First-principles data

rev-vdW-DF2 gives the dissociation of Al(N(CH3)2)I* into Al(N(CH3)2)* and I* on Al/Sc-terminated Al3Sc(111) a Al-I distance in the transition state (breaking bond) of 3.10 Å, a magnitude of the transition state's imaginary frequency (rigid slab) of 52 cm-1, a net Bader charge on the adsorbate in the transition state of -0.63 e and a zero-point correction to the forward barrier of -0.03 eV.